Relaxed structures from a DFT study of interstitial C near the interface of nitrided SiO2 on 4H-SiC(11-20)

They can include metastable forms and reference structures, such as a clean host or a free molecule. Learned potentials proposed many of the starting structures, and made any amorphous part.

A periodic cell (C69H4N12O60Si107, charge -1, net moment 1 μB), relaxed in r2SCAN:
252
Lattice="10.6618 0 0 0 10.0772 0 0.2082 1.0451 27.3764" pbc="T T T"
N 8.787 7.699 0.27
Si 2.706 0.206 0.603
C 2.78 2.141 0.575
Si 10.003 5.31 0.625
Si 8.062 0.398 0.733
Si 0.998 2.848 0.651
C 10.016 7.165 0.723
Si 6.25 7.792 0.682
C 6.352 9.679 0.704
Si 6.299 2.867 0.791
N 0.935 4.595 0.844
Si 4.609 5.305 0.788
Si 1.012 7.906 0.765
N 7.872 2.162 0.923
N 6.232 4.619 0.908
N 4.636 7.042 0.936
N 1.079 9.671 0.85
C 0.071 2.136 2.146
C 8.958 4.66 2.112
Si 8.916 7.902 2.094
C 3.657 9.663 2.138
Si 0.11 0.253 2.178
Si 5.418 0.258 2.2
Si 3.617 2.755 2.212
Si 8.93 2.781 2.182
C 3.606 4.646 2.229
Si 1.84 5.272 2.193
Si 7.191 5.304 2.203
C 1.884 7.152 2.225
C 7.157 7.174 2.215
Si 3.663 7.752 2.217
C 8.993 9.783 2.204
C 5.377 2.149 2.252
Si 2.743 0.223 3.711
C 2.715 2.126 3.734
Si 0.937 2.766 3.722
C 0.948 4.658 3.747
Si 9.831 5.31 3.703
C 9.819 7.203 3.725
Si 0.944 7.796 3.739
C 0.964 9.691 3.746
C 6.31 9.702 3.747
Si 8.094 0.278 3.752
C 8.078 2.172 3.77
Si 6.29 2.779 3.769
C 6.3 4.666 3.769
Si 4.511 5.286 3.766
C 4.511 7.185 3.793
Si 6.29 7.804 3.751
Si 0.077 0.247 5.279
Si 5.41 0.249 5.275
C 0.067 2.144 5.281
C 5.394 2.144 5.299
Si 3.615 2.761 5.277
Si 8.955 2.781 5.291
C 3.615 4.65 5.298
C 8.955 4.667 5.273
Si 1.836 5.287 5.279
Si 7.178 5.295 5.29
C 1.839 7.182 5.292
C 7.181 7.187 5.294
Si 3.617 7.806 5.298
Si 8.959 7.808 5.266
C 3.629 9.695 5.276
C 8.962 9.7 5.293
C 2.729 2.143 6.828
C 8.062 2.149 6.836
Si 0.953 2.767 6.815
Si 6.284 2.771 6.824
C 0.953 4.655 6.827
C 6.286 4.66 6.834
Si 4.508 5.287 6.825
Si 9.842 5.295 6.809
C 4.511 7.183 6.84
C 9.843 7.187 6.825
Si 0.956 7.806 6.818
Si 6.291 7.809 6.817
C 0.961 9.696 6.833
C 6.291 9.698 6.823
Si 2.735 10.326 6.815
Si 8.071 10.329 6.821
Si 5.4 10.329 8.35
C 0.064 2.143 8.364
C 5.393 2.147 8.362
Si 3.616 2.768 8.364
Si 8.949 2.769 8.367
C 3.618 4.657 8.368
C 8.951 4.658 8.36
Si 1.841 5.287 8.356
Si 7.176 5.292 8.359
C 1.849 7.182 8.359
C 7.181 7.185 8.357
Si 3.625 7.808 8.366
Si 8.958 7.807 8.352
C 3.622 9.698 8.366
C 8.957 9.697 8.368
Si 0.071 10.326 8.369
C 2.724 2.144 9.918
C 8.055 2.145 9.915
Si 0.944 2.762 9.901
Si 6.278 2.772 9.891
C 0.951 4.652 9.9
C 6.285 4.661 9.902
Si 4.51 5.29 9.896
Si 9.836 5.284 9.895
C 4.522 7.187 9.911
C 9.851 7.179 9.893
Si 0.967 7.803 9.89
Si 6.299 7.81 9.886
C 0.96 9.693 9.927
C 6.291 9.697 9.886
Si 2.736 10.325 9.908
Si 8.069 10.327 9.899
C 10.716 2.137 11.444
C 5.394 2.156 11.427
C 8.937 4.649 11.447
C 3.631 4.665 11.438
Si 1.845 5.276 11.426
Si 7.163 5.294 11.434
C 1.861 7.183 11.418
C 7.19 7.191 11.421
Si 3.643 7.807 11.448
Si 8.978 7.807 11.424
C 8.953 9.7 11.446
Si 5.411 10.331 11.412
Si 3.604 2.773 11.454
Si 8.932 2.755 11.461
C 3.623 9.704 11.46
Si 10.73 10.316 11.473
C 8.03 2.133 13.043
C 2.678 2.151 13.041
Si 0.902 2.729 13.009
Si 6.262 2.778 12.979
C 0.943 4.633 12.977
C 6.278 4.668 13.016
Si 4.493 5.297 12.996
Si 9.856 5.291 12.955
C 4.566 7.179 13.018
C 9.901 7.178 12.96
Si 1.008 7.796 12.972
Si 6.332 7.805 12.975
C 6.305 9.7 12.953
Si 2.718 10.344 13.005
Si 8.082 10.305 13.009
C 0.963 9.684 13.079
N 2.025 7.113 14.242
N 10.586 2.012 14.327
N 5.236 2.149 14.261
N 3.504 4.633 14.315
N 7.335 7.146 14.279
Si 1.894 5.377 14.409
Si 8.949 7.823 14.437
N 9.021 9.586 14.351
Si 5.359 10.462 14.369
Si 9.002 2.772 14.536
Si 3.654 2.88 14.467
C 9.009 4.675 14.543
Si 7.253 5.386 14.46
Si 3.601 7.827 14.479
C 3.662 9.693 14.485
Si 10.61 10.336 14.559
H 3.153 10.048 15.391
O 6.36 10.115 15.579
O 0.931 5.159 15.73
H 8.425 2.281 15.807
O 6.469 4.93 15.801
O 9.655 7.114 15.75
Si 9.99 5.502 15.912
O 4.192 7.32 15.907
O 3.153 2.524 15.996
O 0.451 9.904 16.077
O 4.165 4.68 17.132
Si 5.75 5.046 17.223
Si 6.411 10.007 17.158
Si 3.348 3.316 17.415
O 9.548 5.044 17.401
Si 4.652 7.591 17.429
O 5.151 9.115 17.623
O 7.787 9.315 17.574
Si 0.542 9.963 17.709
O 6.435 1.403 17.77
O 5.856 6.561 17.762
O 0.412 1.43 18.14
O 1.916 3.566 18.091
O 6.423 3.992 18.237
O 1.966 9.41 18.24
O 4.24 2.493 18.5
O 3.446 7.324 18.468
O 10.091 9.127 18.557
Si 5.849 2.558 18.706
Si 0.962 2.65 19.028
Si 9.888 5.013 18.98
Si 8.537 9.26 18.999
O 0.448 6.038 19.296
Si 2.753 8.502 19.331
O 10.334 3.529 19.44
O 7.893 8.004 19.783
O 8.632 5.481 19.896
O 8.279 10.575 19.916
O 3.936 9.338 20.035
O 6.33 2.329 20.212
O 1.827 2.153 20.293
O 1.795 7.901 20.49
Si 0.669 6.777 20.728
Si 8.443 6.851 20.765
Si 7.224 1.19 20.943
O 9.912 7.404 21.205
O 6.152 10.136 21.409
Si 4.568 9.773 21.455
O 3.762 1.033 21.843
Si 2.365 1.829 21.773
O 1.036 5.691 21.873
O 7.483 6.597 22.022
O 8.081 1.931 22.095
O 1.191 0.97 22.492
O 4.324 8.555 22.481
O 2.674 3.162 22.64
O 9.712 4.07 22.62
O 7.02 4.187 22.89
Si 8.346 3.246 23.018
Si 0.186 5.135 23.147
Si 6.849 5.76 23.278
O 5.324 6.305 23.529
Si 4.996 7.897 23.8
O 10.144 6.336 23.927
O 6.453 8.555 23.949
Si 1.045 10.846 24.097
Si 2.334 3.406 24.21
O 1.23 4.567 24.23
O 8.596 2.749 24.537
O 1.975 9.623 24.543
O 10.16 10.685 24.46
O 7.681 5.901 24.662
O 1.639 2.086 24.828
O 8.839 8.18 25.02
O 3.62 3.756 25.101
Si 9.084 6.593 25.112
O 4.078 8.273 25.084
O 7.599 10.491 25.076
Si 8.923 1.317 25.218
Si 7.41 8.899 25.202
Si 2.958 9.229 25.773
O 9.57 5.986 26.528
O 6.62 8.379 26.498
Si 4.079 4.011 26.633
O 3.484 10.571 26.593
O 9.231 1.429 26.784
O 5.631 3.491 26.831
H 0.472 3.567 26.792
O 4.142 5.637 26.847
O 2.061 8.423 26.831
H 6.02 11.081 27.195

A periodic cell (C69H4N12O60Si107, charge -1, net moment 1 μB), relaxed in r2SCAN:
252
Lattice="10.6618 0 0 0 10.0772 0 0.2082 1.0451 27.3764" pbc="T T T"
N 10.35 6.637 0.275
Si 10.005 5.042 0.531
Si 2.751 0.236 0.603
C 2.825 2.144 0.578
Si 1.028 2.735 0.658
Si 6.18 7.842 0.737
Si 0.92 7.937 0.669
C 6.318 9.714 0.715
Si 8.023 0.44 0.761
Si 6.288 2.896 0.799
N 0.953 4.456 0.828
Si 4.591 5.324 0.782
C 9.786 7.786 0.754
N 1.139 9.751 0.833
N 7.856 2.188 0.935
N 6.218 4.647 0.907
N 4.606 7.069 0.916
Si 0.102 0.235 2.146
C 8.946 4.661 2.099
Si 1.803 5.273 2.145
Si 5.397 0.287 2.223
C 0.049 2.114 2.161
Si 3.611 2.778 2.212
Si 8.917 2.777 2.206
C 3.587 4.67 2.22
Si 7.179 5.323 2.198
C 1.825 7.168 2.171
C 7.128 7.209 2.213
Si 3.603 7.769 2.2
Si 8.844 7.964 2.235
C 3.656 9.675 2.15
C 8.926 9.837 2.242
C 5.369 2.177 2.263
Si 2.719 0.235 3.703
C 2.698 2.141 3.728
Si 0.917 2.772 3.715
C 0.928 4.669 3.726
Si 9.817 5.317 3.684
C 9.795 7.213 3.727
Si 0.929 7.806 3.702
C 0.941 9.694 3.736
Si 8.057 0.322 3.778
C 8.051 2.204 3.793
Si 6.271 2.809 3.778
C 6.282 4.697 3.764
Si 4.485 5.308 3.758
C 4.473 7.203 3.779
Si 6.249 7.829 3.757
C 6.284 9.725 3.762
Si 0.058 0.258 5.27
Si 5.381 0.268 5.282
C 0.049 2.157 5.28
C 5.373 2.164 5.302
Si 3.592 2.776 5.273
Si 8.94 2.803 5.301
C 3.594 4.665 5.29
C 8.939 4.689 5.266
Si 1.813 5.3 5.262
Si 7.16 5.314 5.288
C 1.811 7.193 5.275
C 7.156 7.207 5.29
Si 3.586 7.821 5.289
Si 8.934 7.826 5.274
C 3.602 9.711 5.276
C 8.941 9.717 5.299
Si 2.712 0.263 6.813
Si 8.051 0.268 6.826
C 2.709 2.157 6.826
C 8.043 2.165 6.841
Si 0.934 2.781 6.812
Si 6.264 2.788 6.826
C 0.934 4.669 6.817
C 6.267 4.676 6.83
Si 4.486 5.302 6.818
Si 9.824 5.31 6.804
C 4.488 7.198 6.832
C 9.822 7.202 6.822
Si 0.936 7.82 6.807
Si 6.266 7.826 6.816
C 0.94 9.709 6.829
C 6.269 9.715 6.826
Si 1.822 5.301 8.348
C 5.374 2.161 8.363
C 10.708 2.156 8.362
Si 3.597 2.782 8.362
Si 8.931 2.783 8.368
C 3.599 4.671 8.363
C 8.933 4.672 8.356
Si 7.158 5.306 8.355
C 1.829 7.196 8.351
C 7.161 7.199 8.354
Si 3.604 7.822 8.36
Si 8.938 7.822 8.352
C 3.602 9.712 8.365
C 8.938 9.71 8.37
Si 5.38 10.344 8.351
Si 10.714 10.339 8.366
C 2.706 2.156 9.916
C 8.037 2.158 9.916
Si 0.927 2.775 9.899
Si 6.26 2.785 9.89
C 0.933 4.664 9.894
C 6.268 4.673 9.899
Si 4.492 5.302 9.891
Si 9.819 5.297 9.891
C 4.503 7.199 9.905
C 9.833 7.192 9.89
Si 0.949 7.815 9.884
Si 6.28 7.822 9.884
C 0.942 9.705 9.924
C 6.273 9.71 9.886
Si 2.717 10.337 9.906
Si 8.051 10.34 9.9
C 10.7 2.148 11.443
C 5.377 2.167 11.426
C 3.614 4.676 11.434
C 8.92 4.66 11.443
Si 1.829 5.287 11.421
Si 7.147 5.305 11.431
C 1.844 7.194 11.413
C 7.173 7.202 11.418
Si 3.625 7.818 11.444
Si 8.961 7.819 11.422
C 8.936 9.71 11.446
Si 5.394 10.342 11.411
Si 3.588 2.784 11.452
Si 8.916 2.766 11.46
C 3.607 9.715 11.457
Si 10.714 10.327 11.471
Si 9.841 5.301 12.95
C 8.015 2.143 13.043
C 2.662 2.161 13.039
Si 0.887 2.739 13.007
Si 6.247 2.788 12.978
C 0.928 4.643 12.973
C 6.262 4.678 13.013
Si 4.478 5.306 12.992
C 4.55 7.189 13.014
C 9.885 7.188 12.958
Si 0.992 7.805 12.968
Si 6.316 7.815 12.972
C 6.289 9.71 12.952
Si 8.067 10.315 13.01
Si 2.702 10.353 13.002
C 0.947 9.694 13.077
N 2.01 7.122 14.238
N 10.573 2.021 14.327
N 5.223 2.157 14.26
N 3.49 4.641 14.312
N 7.32 7.154 14.277
Si 1.879 5.385 14.404
Si 8.934 7.831 14.437
N 9.008 9.595 14.353
Si 5.342 10.47 14.367
Si 8.988 2.781 14.534
Si 3.639 2.887 14.463
C 8.995 4.683 14.537
Si 7.239 5.394 14.456
Si 3.587 7.835 14.475
C 3.646 9.701 14.482
Si 10.598 10.344 14.56
H 3.137 10.056 15.388
O 6.341 10.116 15.577
O 0.918 5.166 15.726
O 9.64 7.119 15.749
H 8.411 2.292 15.806
O 6.46 4.934 15.798
Si 9.976 5.506 15.905
O 4.182 7.324 15.901
O 3.142 2.525 15.992
O 0.451 9.908 16.076
O 4.159 4.677 17.131
Si 5.742 5.044 17.221
Si 6.401 9.999 17.155
Si 3.344 3.311 17.412
O 9.534 5.035 17.39
Si 4.639 7.588 17.425
O 5.137 9.113 17.625
O 7.774 9.292 17.56
Si 0.541 9.958 17.709
O 6.438 1.394 17.77
O 5.843 6.559 17.761
O 0.405 1.422 18.147
O 1.913 3.56 18.09
O 6.418 3.988 18.232
O 1.966 9.416 18.256
O 4.24 2.485 18.492
O 3.427 7.316 18.457
O 10.086 9.11 18.54
Si 5.849 2.551 18.701
Si 0.961 2.644 19.028
Si 9.879 5.004 18.968
Si 8.531 9.238 18.981
O 0.432 6.04 19.277
Si 2.748 8.489 19.337
O 10.333 3.525 19.435
O 7.889 7.987 19.774
O 8.623 5.462 19.886
O 8.275 10.558 19.891
O 3.947 9.284 20.063
O 6.335 2.32 20.206
O 1.832 2.152 20.292
O 1.78 7.892 20.489
Si 0.654 6.766 20.716
Si 8.431 6.83 20.756
Si 7.231 1.174 20.926
O 9.897 7.384 21.205
O 6.163 10.127 21.409
Si 4.583 9.752 21.47
O 3.754 1.004 21.837
Si 2.374 1.828 21.77
O 1.03 5.67 21.846
O 7.466 6.561 22.007
O 8.104 1.895 22.075
O 1.182 1.004 22.502
O 4.4 8.555 22.529
O 2.719 3.16 22.629
O 9.744 4.013 22.607
O 7.047 4.142 22.88
Si 8.374 3.198 23.008
Si 0.2 5.099 23.125
Si 6.846 5.715 23.265
O 5.323 6.268 23.528
Si 5.057 7.868 23.838
O 10.122 6.272 23.915
O 6.555 8.424 24.031
Si 1.116 10.858 24.111
Si 2.377 3.421 24.197
O 1.271 4.58 24.204
O 8.636 2.679 24.519
O 2.146 9.689 24.479
O 10.259 10.632 24.555
O 7.663 5.853 24.652
O 1.673 2.117 24.831
O 7.702 10.39 25.042
O 3.657 3.777 25.09
Si 9.097 6.433 25.147
O 4.196 8.316 25.137
Si 8.98 1.269 25.236
O 8.931 8.039 25.222
Si 7.52 8.811 25.258
Si 3.067 9.315 25.767
O 9.505 5.613 26.487
Si 4.091 4.029 26.63
O 3.591 10.659 26.582
O 6.86 8.372 26.652
O 9.187 1.407 26.814
H 0.509 3.425 26.805
O 5.645 3.518 26.83
O 4.144 5.659 26.834
O 2.133 8.564 26.803
H 5.984 11.113 27.207

A periodic cell (C69H4N12O60Si107), relaxed in r2SCAN:
252
Lattice="10.6618 0 0 0 10.0772 0 0.2082 1.0451 27.3764" pbc="T T T"
N 9.982 6.591 0.075
Si 9.862 4.987 0.461
Si 2.78 0.292 0.602
C 2.82 2.195 0.571
Si 8.027 0.447 0.749
Si 1.015 2.802 0.651
Si 6.197 7.858 0.73
Si 1.087 8.104 0.743
C 6.325 9.728 0.718
Si 6.293 2.905 0.791
N 0.872 4.541 0.811
Si 4.599 5.342 0.776
N 7.87 2.188 0.927
N 6.222 4.658 0.903
N 4.624 7.089 0.921
C 10.003 7.584 0.855
N 1.145 9.83 0.861
C 8.931 4.655 2.105
Si 1.785 5.299 2.136
Si 0.112 0.307 2.194
Si 5.411 0.308 2.226
C 0.056 2.162 2.168
Si 3.617 2.807 2.213
Si 8.913 2.783 2.219
C 3.577 4.7 2.207
Si 7.177 5.326 2.2
C 1.855 7.205 2.195
C 7.174 7.22 2.192
Si 3.65 7.795 2.218
C 3.665 9.704 2.151
C 8.963 9.821 2.217
C 5.375 2.197 2.258
Si 8.889 7.947 2.286
Si 2.74 0.264 3.718
C 2.709 2.166 3.728
Si 0.932 2.802 3.73
C 0.939 4.697 3.724
Si 9.825 5.318 3.69
C 9.832 7.225 3.75
Si 0.96 7.833 3.748
C 0.958 9.723 3.749
Si 8.073 0.322 3.779
C 8.06 2.203 3.791
Si 6.278 2.821 3.781
C 6.285 4.711 3.763
Si 4.488 5.324 3.76
C 4.504 7.221 3.782
Si 6.282 7.843 3.759
C 6.302 9.737 3.755
Si 0.073 0.281 5.291
Si 5.4 0.284 5.289
C 0.061 2.178 5.283
C 5.385 2.179 5.301
Si 3.605 2.794 5.282
Si 8.949 2.813 5.307
C 3.605 4.683 5.289
C 8.947 4.701 5.263
Si 1.827 5.317 5.273
Si 7.168 5.327 5.294
C 1.839 7.213 5.287
C 7.176 7.221 5.29
Si 3.615 7.841 5.303
Si 8.952 7.841 5.3
C 3.621 9.73 5.277
C 8.958 9.731 5.297
Si 2.729 0.28 6.824
Si 8.064 0.283 6.834
C 2.722 2.173 6.827
C 8.056 2.179 6.84
Si 0.947 2.797 6.824
Si 6.276 2.802 6.834
C 0.946 4.686 6.818
C 6.279 4.69 6.83
Si 4.499 5.316 6.827
Si 9.835 5.321 6.813
C 4.506 7.213 6.835
C 9.84 7.214 6.829
Si 0.954 7.836 6.826
Si 6.283 7.84 6.826
C 0.955 9.725 6.835
C 6.285 9.728 6.825
C 5.386 2.174 8.363
C 10.72 2.17 8.364
Si 3.61 2.795 8.37
Si 8.943 2.795 8.377
C 3.611 4.684 8.364
C 8.945 4.684 8.356
Si 1.835 5.314 8.358
Si 7.169 5.318 8.364
C 1.844 7.209 8.357
C 7.176 7.211 8.356
Si 3.619 7.835 8.372
Si 8.951 7.833 8.365
C 3.616 9.725 8.367
C 8.951 9.722 8.37
Si 0.065 10.353 8.378
Si 5.394 10.357 8.36
C 2.718 2.167 9.916
C 8.049 2.168 9.916
Si 0.938 2.786 9.908
Si 6.272 2.796 9.898
C 0.944 4.675 9.896
C 6.279 4.684 9.9
Si 4.504 5.313 9.9
Si 9.829 5.307 9.9
C 4.515 7.21 9.909
C 9.845 7.202 9.894
Si 0.961 7.826 9.896
Si 6.292 7.833 9.893
C 0.954 9.716 9.927
C 6.285 9.721 9.887
Si 2.729 10.348 9.915
Si 8.062 10.351 9.908
C 5.387 2.176 11.427
C 10.71 2.158 11.445
C 3.624 4.685 11.437
C 8.93 4.669 11.444
Si 1.839 5.296 11.43
Si 7.157 5.314 11.44
C 1.855 7.203 11.418
C 7.184 7.211 11.421
Si 8.971 7.828 11.431
C 8.946 9.72 11.448
Si 5.404 10.352 11.418
Si 3.598 2.793 11.459
Si 8.926 2.775 11.467
Si 3.636 7.827 11.453
C 3.617 9.724 11.46
Si 10.723 10.337 11.479
C 8.025 2.15 13.044
C 2.672 2.168 13.039
Si 0.897 2.746 13.014
Si 6.257 2.795 12.984
C 0.937 4.651 12.976
C 6.271 4.685 13.017
Si 4.486 5.314 13
Si 9.85 5.308 12.955
C 4.558 7.197 13.018
C 9.893 7.196 12.962
Si 1.001 7.813 12.976
Si 6.324 7.822 12.98
C 6.298 9.717 12.954
Si 8.075 10.322 13.016
Si 2.71 10.361 13.008
C 0.956 9.701 13.078
N 2.018 7.127 14.242
N 10.581 2.026 14.329
N 5.231 2.162 14.261
N 3.498 4.646 14.315
N 7.327 7.159 14.281
Si 1.887 5.392 14.413
Si 8.94 7.837 14.445
N 9.014 9.601 14.354
Si 5.348 10.475 14.372
Si 8.997 2.787 14.539
Si 3.648 2.893 14.468
C 9.003 4.688 14.535
Si 7.246 5.398 14.465
Si 3.594 7.841 14.483
C 3.651 9.707 14.485
Si 10.605 10.348 14.565
H 3.144 10.063 15.392
O 6.339 10.106 15.581
O 0.922 5.17 15.73
H 8.418 2.297 15.808
O 6.472 4.928 15.806
O 9.646 7.121 15.754
Si 9.98 5.508 15.908
O 4.19 7.322 15.904
O 3.144 2.522 15.989
O 0.454 9.9 16.074
O 4.166 4.664 17.131
Si 5.749 5.03 17.23
Si 6.398 9.985 17.159
Si 3.346 3.302 17.413
O 9.518 5.02 17.381
Si 4.641 7.575 17.433
O 5.136 9.101 17.638
O 7.771 9.273 17.553
Si 0.538 9.937 17.709
O 6.441 1.38 17.772
O 5.847 6.547 17.768
O 0.41 1.401 18.148
O 1.912 3.55 18.084
O 6.418 3.971 18.244
O 1.957 9.383 18.255
O 4.237 2.469 18.492
O 3.427 7.29 18.459
O 10.081 9.091 18.537
Si 5.846 2.532 18.706
Si 0.959 2.632 19.019
Si 9.861 4.979 18.958
Si 8.526 9.21 18.974
O 0.407 6.023 19.263
Si 2.731 8.453 19.337
O 10.325 3.504 19.424
O 7.881 7.955 19.761
O 8.605 5.426 19.886
O 8.263 10.521 19.895
O 3.919 9.255 20.072
O 6.319 2.281 20.214
O 1.83 2.15 20.288
O 1.764 7.853 20.491
Si 0.632 6.733 20.706
Si 8.411 6.798 20.746
Si 7.208 1.125 20.924
O 9.876 7.345 21.212
O 6.146 10.072 21.409
Si 4.56 9.726 21.47
O 3.76 0.996 21.835
Si 2.383 1.823 21.756
O 1.002 5.615 21.824
O 7.429 6.533 21.992
O 8.069 1.828 22.097
O 1.195 0.997 22.5
O 2.727 3.152 22.625
O 9.724 3.93 22.588
O 4.342 8.549 22.552
O 7.017 4.1 22.85
Si 8.338 3.15 22.995
Si 10.831 5.032 23.089
Si 6.791 5.672 23.225
O 5.268 6.232 23.498
Si 5 7.826 23.834
O 10.057 6.191 23.868
O 6.494 8.382 24.043
Si 1.119 10.851 24.1
Si 2.371 3.41 24.184
O 1.233 4.536 24.192
O 8.592 2.657 24.527
O 2.109 9.654 24.497
O 10.262 10.632 24.547
O 7.582 5.801 24.633
O 1.708 2.09 24.837
O 7.705 10.339 24.997
O 3.641 3.804 25.086
Si 9.035 6.343 25.093
Si 8.962 1.239 25.207
O 8.891 7.956 25.178
O 4.146 8.261 25.159
Si 7.502 8.765 25.223
Si 3.031 9.277 25.77
O 9.454 5.475 26.416
Si 4.093 4.065 26.611
O 3.551 10.62 26.606
O 6.891 8.384 26.659
O 9.176 1.313 26.805
H 0.498 3.455 26.807
O 5.64 3.534 26.826
O 4.15 5.692 26.824
O 2.06 8.544 26.824
H 5.998 1.049 27.204
